r2SCAN meta-GGA gives tetragonal LuCoBN (P4/nmm) (constrained to the YCoBN lattice) a DOS within ~0.2 eV of E_F of 0.224 states/eV per atom. r2SCAN meta-GGA gives TiPdIn (P63/mmc) a ΔE_f of -0.5 eV per atom.